{"compound": "α-quartz SiO2", "space_group": "P3221", "system": "As on Si's site, charge +1", "method": "r2SCAN", "mean Bader charge per atom for 4 O atoms lying 1.7 Å from the defect center [e]": -1.32, "mean Bader charge per atom for 4 Si atoms lying 3.1 Å from the defect center [e]": 3.23, "mean Bader charge per atom for 4 O atoms lying 3.5 Å from the defect center [e]": -1.61, "mean Bader charge per atom for 2 O atoms lying 3.6 Å from the defect center [e]": -1.62, "atoms-in-molecules (AIM) charge of one oxygen atom 3.9 Å from the defect's center [e]": -1.61}